{"compound": "NaHg₂GaS₄", "space_group": "Ama2", "method": "HSE06", "computed electronic band gap [eV]": 1.50}